LDA run on TaCo₂Cu in P4/mmm, tetragonal finished: volume = 11.6 Å³/atom